Simulation summary

MoN4V2Zr in P-6m2, #187 by DFT (PBEsol) → mean density of states in a window of roughly ±0.2 eV centred on E_F 0.595 states/eV per atom, G_H 179.5 GPa, E_Hill 452.5 GPa, C11 507.6 GPa, C12 194.1 GPa, C13 203.8 GPa
CdPb4Se5 in I4/mmm, #139 by MACE-MPA-0 (machine-learned potential) → mean atomic volume 29.0 Å3/atom